With r2SCAN (on a learned potential's structures, which DFT didn't relax again where its forces were small, with any size correction from that potential's own relaxations), we obtain for Mo2C (space group P-31m) (ion: Cu, by: interstitial, directions: 1) a lowest energy barrier for long-range migration of interstitial Cu of 1.49 eV. With r2SCAN (on a learned potential's structures, which DFT didn't relax again where its forces were small, with any size correction from that potential's own relaxations), we obtain for Sr6YCr(BO3)6 (space group R-3) (ion: Cu, by: interstitial, directions: 1) (remark: here with no correction for the supercell's size) a lowest energy barrier for long-range migration of interstitial Cu of 0.758 eV. Calculations on La2MgO4 (space group Cmce) (ion: Cu, by: interstitial, directions: 1) with r2SCAN (on a learned potential's structures, which DFT didn't relax again where its forces were small, with any size correction from that potential's own relaxations) yield a lowest energy barrier for long-range migration of interstitial Cu of 0.249 eV. With r2SCAN (on a learned potential's structures, which DFT didn't relax again where its forces were small, with any size correction from that potential's own relaxations), we obtain for Li2ZrTeO6 (space group R3) a lowest energy barrier for long-range migration of interstitial Cu of 0.218 eV. With r2SCAN+U (on a learned potential's structures, which DFT didn't relax again where its forces were small, with any size correction from that potential's own relaxations), we obtain for Ca3FeAlHf2SiO12 (space group I-42d) (remark: here with no correction for the supercell's size) a lowest energy barrier for long-range migration of interstitial Cu of 0.752 eV. With r2SCAN (on a learned potential's structures, which DFT didn't relax again where its forces were small, with any size correction from that potential's own relaxations), we obtain for Ga2GeO5 (space group Pnnm) a lowest energy barrier for long-range migration of interstitial Cu of 2.168 eV. Calculations on LiCdVO4 (space group Cmcm) with r2SCAN+U (on a learned potential's structures, which DFT didn't relax again where its forces were small, with any size correction from that potential's own relaxations) yield a lowest energy barrier for long-range migration of interstitial Cu of 0.23 eV. Calculations on ordered Hf0.75Zr0.25O2 (space group P-1) with r2SCAN (on a learned potential's structures, which DFT didn't relax again where its forces were small, with any size correction from that potential's own relaxations) yield a lowest energy barrier for long-range migration of interstitial Cu of 1.808 eV. Calculations on La3GaO6 (space group Cmc2_1) (ion: Cu, by: interstitial, directions: 1) with r2SCAN (on a learned potential's structures, which DFT didn't relax again where its forces were small, with any size correction from that potential's own relaxations) yield a lowest energy barrier for long-range migration of interstitial Cu of 0.27 eV. With r2SCAN (on a learned potential's structures, which DFT didn't relax again where its forces were small, with any size correction from that potential's own relaxations), we obtain for GdScO3 (gadolinium scandium oxide) (space group Ibca) (ion: Cu, by: interstitial, directions: 1) a lowest energy barrier for long-range migration of interstitial Cu of 0.688 eV. With r2SCAN (on a learned potential's structures, which DFT didn't relax again where its forces were small, with any size correction from that potential's own relaxations), we obtain for ZnIn2GeN4 (space group I-42m) a lowest energy barrier for long-range migration of interstitial Cu of 1.303 eV. With r2SCAN (on a learned potential's structures, which DFT didn't relax again where its forces were small, with any size correction from that potential's own relaxations), we obtain for Ti3SnO8 (space group Cmmm) (ion: Cu, by: interstitial, directions: 1) a lowest energy barrier for long-range migration of interstitial Cu of 0.738 eV. With r2SCAN (on a learned potential's structures, which DFT didn't relax again where its forces were small, with any size correction from that potential's own relaxations), we obtain for zircon-type LuVO4 (space group I41/amd) a lowest energy barrier for long-range migration of interstitial Cu of 0.109 eV. Calculations on Al2SiO5 (space group Cmcm) with r2SCAN (on a learned potential's structures, which DFT didn't relax again where its forces were small, with any size correction from that potential's own relaxations) yield a lowest energy barrier for long-range migration of interstitial Cu of 1.448 eV. With r2SCAN (on a learned potential's structures, which DFT didn't relax again where its forces were small, with any size correction from that potential's own relaxations), we obtain for cubic perovskite KPaO3 a lowest energy barrier for long-range migration of interstitial Cu of 1.56 eV. Calculations on alpha-dimanganese silicate (ion: Cu, by: interstitial, directions: 1) with r2SCAN (on a learned potential's structures, which DFT didn't relax again where its forces were small, with any size correction from that potential's own relaxations) yield a lowest energy barrier for long-range migration of interstitial Cu of 1.096 eV. With r2SCAN (on a learned potential's structures, which DFT didn't relax again where its forces were small, with any size correction from that potential's own relaxations), we obtain for LuScSiO5 (space group C2/c) (remark: here with no correction for the supercell's size) a lowest energy barrier for long-range migration of interstitial Cu of 0.625 eV. Calculations on Pr2ScNbO7 (space group Imma) (ion: Cu, by: interstitial, directions: 1) with r2SCAN (on a learned potential's structures, which DFT didn't relax again where its forces were small, with any size correction from that potential's own relaxations) yield a lowest energy barrier for long-range migration of interstitial Cu of 1.243 eV. With r2SCAN (on a learned potential's structures, which DFT didn't relax again where its forces were small, with any size correction from that potential's own relaxations), we obtain for SrAl2O4 (strontium monoaluminate) (space group P2_1/c) a lowest energy barrier for long-range migration of interstitial Cu of 1.893 eV. With r2SCAN (on a learned potential's structures, which DFT didn't relax again where its forces were small, with any size correction from that potential's own relaxations), we obtain for double perovskite Ba2ScTaO6 a lowest energy barrier for long-range migration of interstitial Cu of 0.858 eV. Calculations on orthorhombic zinc germanium dinitride (space group Pna2_1) with r2SCAN (on a learned potential's structures, which DFT didn't relax again where its forces were small, with any size correction from that potential's own relaxations) yield a lowest energy barrier for long-range migration of interstitial Cu of 0.432 eV. Calculations on BaSiO3 (space group C2/c) with r2SCAN (on a learned potential's structures, which DFT didn't relax again where its forces were small, with any size correction from that potential's own relaxations) yield a lowest energy barrier for long-range migration of interstitial Cu of 0.604 eV. With r2SCAN+U (on a learned potential's structures, which DFT didn't relax again where its forces were small, with any size correction from that potential's own relaxations), we obtain for clinopyroxene CaMnGe2O6 a lowest energy barrier for long-range migration of interstitial Cu of 0.505 eV. With r2SCAN (on a learned potential's structures, which DFT didn't relax again where its forces were small, with any size correction from that potential's own relaxations), we obtain for kotoite (trimagnesium diborate) a lowest energy barrier for long-range migration of interstitial Cu of 1.265 eV.